SrMgGa (Pnma) by SCAN+rVV10 (remark: doubtful: it includes the strain energy of another functional's geometry) -> formation energy -0.35 eV atom⁻¹